Computed values

HfPt2Se8Sn in P2/m, substitutional Fe impurity at the Pt site (Fe_Pt) (site 2 of 2), 1 in 4; rev-vdW-DF2 (remark: doubtful: the moment doesn't fit the electron count, so bands are partly filled on this k-mesh); net spin moment of the cell: 1.793 μB; largest spin moment on one atom: 1.723 μB